Computed values

r2SCAN meta-GGA predicts that SrLaPd4Ge4 in P4/mmm has an elastic shear modulus of 39.2 GPa, a Young's modulus of elasticity of 104 GPa, a negative ratio of transverse to axial strain of 0.32, a density ρ of 7.96 g/cm^3, a bulk modulus of 98.4 GPa and an AU of 0.34.

r2SCAN meta-GGA gives TaMnFeCo in F-43m an elastic shear modulus of 87.7 GPa, a Young's modulus of elasticity of 231 GPa, a negative ratio of transverse to axial strain of 0.31, a density ρ of 11.3 g/cm^3, a bulk modulus of 207 GPa and an AU of 0.90.

r2SCAN meta-GGA predicts that YIrGe2 in Immm has an elastic shear modulus of 60.4 GPa, a Young's modulus of elasticity of 157 GPa, a negative ratio of transverse to axial strain of 0.30, a density ρ of 9.34 g/cm^3, a bulk modulus of 133 GPa and an AU of 0.52.

r²SCAN+rVV10 gives BaSr2SnS4 in Imma an elastic shear modulus of 30.0 GPa, a Young's modulus of elasticity of 75.8 GPa, a negative ratio of transverse to axial strain of 0.26, a density ρ of 4.14 g/cm^3, a bulk modulus of 53.6 GPa and an AU of 1.1.

r²SCAN+U predicts that CaCr2(P2O7)2 in P1 has an elastic shear modulus of 57.9 GPa, a Young's modulus of elasticity of 143 GPa, a negative ratio of transverse to axial strain of 0.24, a density ρ of 3.32 g/cm^3, a bulk modulus of 85.6 GPa and an AU of 1.1.

r2SCAN meta-GGA gives Ba3Bi2ZnO9 in P-3m1 an elastic shear modulus of 62.2 GPa, a Young's modulus of elasticity of 159 GPa, a negative ratio of transverse to axial strain of 0.28, a density ρ of 7.76 g/cm^3, a bulk modulus of 120 GPa and an AU of 0.25.

r2SCAN meta-GGA predicts that TiNbGa6 in P4/mmm has an elastic shear modulus of 94.7 GPa, a Young's modulus of elasticity of 227 GPa, a negative ratio of transverse to axial strain of 0.20, a density ρ of 7.46 g/cm^3, a bulk modulus of 125 GPa and an AU of 0.19.

r2SCAN meta-GGA gives A15 vanadium-gallium in Pm-3n an elastic shear modulus of 67.3 GPa, a Young's modulus of elasticity of 173 GPa, a negative ratio of transverse to axial strain of 0.29, a density ρ of 6.62 g/cm^3, a bulk modulus of 136 GPa and an AU of 0.01. In the lab, V3Ga (Pm-3n) shows a density of 6.6 g/cm³ (A15 (Cr3Si type)).